BEEF-vdW gives Sn$_{Bi}$ in tetragonal AuBi$_2$Y (P4/mmm) (1 in 16) a density of states within about 0.4 eV of the Fermi level of 0.484 states/eV per atom.

GGA-PBEsol predicts that a (0 1 0)-oriented monoclinic CuMnSrTe$_3$ surface (P2$_1$/m) (6.2 Å film) has a surface energy of 0.46 J/m².

r²SCAN predicts that a (11-20)-oriented trigonal BGaNP surface (P3m1) (7.9 Å film) has a calculated band gap of 1.60 eV.

r²SCAN gives a (1 0 0)-oriented β-Cl$_3$CrRb surface (6.0 Å film) (remark: not the ground state) an electron affinity of 2.81 eV.

HSE06 gives Zr$_{Sc}$ (site 1 of 2) in orthorhombic Sb$_4$Sc$_3$Y (Cmmm) (1 in 12) a density of states within about 0.4 eV of the Fermi level of 0.153 states/eV per atom.

HSE06 gives Ag$_{Pd}$ in orthorhombic Pd$_2$Ta (Immm) (1 in 18) a density of states within about 0.4 eV of the Fermi level of 0.455 states/eV per atom.

LDA gives orthorhombic B$_4$UW (Cmmm) a density of states within about 0.4 eV of the Fermi level of 0.828 states/eV per atom and a largest spin moment on one atom of 0.000 μB.

rev-vdW-DF2 gives a (101) slab of Ag$_4$Ca$_5$Zn (about 7 Å thick ({510} on the underlying cubic axes), with Cu for the outermost Ag) a work function of 3.28 eV.

r2SCAN+SOC predicts that neutral V$_{Ti}$ in tetragonal SnTiZr$_2$ (P4/mmm) (32-atom cell, from the pure elements) has a defect formation energy of 1.25 eV.

r²SCAN gives Fe$_{Al}$ in tetragonal AlPt$_3$ (I4/mcm) (1 in 8) a lattice constant a of 5.479 Å, a lattice constant c of 7.858 Å, a mean distance from the doped site to its 12 nearest neighbours of 2.756 Å and a change in volume per atom of -0.036 %.

HSEsol gives a two-dimensional crystal of monoclinic PtS$_6$SnTi (Cm) (1 layer) an ionization potential of 6.76 eV.

HSE06 predicts that a (1 1 0)-oriented tetragonal Ga$_4$La$_9$ surface (I4/m) (8.6 Å film) has a work function of 2.96 eV.

r²SCAN predicts that monoclinic Ag$_3$Al$_2$B$_2$NaS$_8$ (C2) has a volume of 18.9 Å³ per atom.

GGA-PBEsol predicts that a (1 1 0)-oriented monoclinic BiC$_4$Y$_8$ surface (C2/m) (3.5 Å film) has a work function of 2.46 eV.

r2SCAN+rVV10 gives Cr$_{Ti}$ in geikielite (magnesium titanate) (R-3) (1 in 8) a net spin moment of the cell of 2 μB and a largest spin moment on one atom of 1.727 μB.

r²SCAN predicts that tetragonal Bi$_2$UY (P4/mmm) has a density of states within about 0.4 eV of the Fermi level of 0.706 states/eV per atom, a spin polarisation near the Fermi level of 84.11 % and a largest spin moment on one atom of 2.718 μB.

GGA-PBEsol predicts that neutral V$_{In}$ in orthorhombic CaCu$_2$In (Pmma) (32-atom cell, from the pure elements) has a defect formation energy of 1.61 eV.

r²SCAN gives the (10-10) surface of ScHfP2 (R-3m) (4.2 Å film) a mean distance to the nearest neighbour of 2.570 Å, a distance between the film's outermost nuclei of 3.096 Å and a shortest distance between two atoms of 2.529 Å.

TM gives a (0 1 0)-oriented monoclinic ordered In$_{0.4}$Al$_{0.6}$P$_{0.2}$As$_{0.8}$ surface (Cm) (6.1 Å film) an ionization potential of 5.29 eV.

GGA-PBEsol predicts that the (100) surface of RhCo5Ni2 (Pmmn) (10.1 Å film) has a net moment of 1.37 μB per atom.

HSE06 predicts that neutral V$_{N}$ (next to 3 Mg and 3 Mo) in trigonal ordered Mg$_{0.5}$Zn$_{0.5}$MoN$_2$ (P-3m1) (32-atom cell, from the pure elements) (remark: doubtful: it includes the strain energy of another functional's geometry) has a defect formation energy of 3.53 eV.

LDA gives neutral Cr$_{Ga}$ in tetragonal Al$_2$CrGa (I4/mmm) (32-atom cell, from the pure elements) (remark: doubtful: it includes the strain energy of another functional's geometry) a defect formation energy of 1.02 eV.

vdW-DF gives a (0 0 1)-oriented orthorhombic Ir$_2$SiZr surface (Cmcm) (6.9 Å film) (remark: doubtful: it includes the strain energy of another functional's geometry) a surface energy of 2.86 J/m².

TASK predicts that hexagonal tungsten ditelluride (P-6m2) has a mean electron mass of 0.43 electron masses.

rMS-RPBEl gives monoclinic Ge$_2$PbRb$_2$Se$_4$ (C2/m) (remark: doubtful: it includes the strain energy of another functional's geometry) an energy of formation of -0.59 eV per atom.

GGA-PBEsol gives V substituting for Ti in Ti4O5 (I4/m) (1 in 16) (remark: doubtful) a substitution energy of 1.68 eV.

r2SCAN+D3(BJ)-ATM predicts that a neutral Al-on-Mg antisite in MgSc2Al9 (P4/mmm) (48-atom cell) has a density of states within about 0.4 eV of the Fermi level of 0.356 states/eV per atom.

r²SCAN gives K2AuCoO4 (Amm2) an energy of formation of -1.19 eV per atom.

MACE-MPA-0 (machine-learned potential) gives rhombohedral Co$_3$Fe$_3$Ni$_2$ (R-3m) a shear modulus (Hill average) of 45.03 GPa, a Young's modulus (Hill average) of 123.7 GPa, an elastic constant C11 of 275.6 GPa, an elastic constant C12 of 117.4 GPa, an elastic constant C13 of 91.06 GPa and an elastic constant C33 of 310.4 GPa.

r²SCAN gives a (1 0 0)-oriented tetragonal AsCaFRh surface (P4/nmm) (10.0 Å film) a work function of 3.70 eV.

r²SCAN gives tetragonal CuGa$_2$Hf$_2$ (P4/mbm) (remark: doubtful) a density of states within about 0.2 eV of the Fermi level of 0.354 states/eV per atom.

HSE06 predicts that Ru$_{Ge}$ in half-Heusler GePtTi (F-43m) (1 in 8) has a calculated widest gap near the Fermi level of 0.725 eV and a calculated gap between filled and empty levels of 0.725 eV.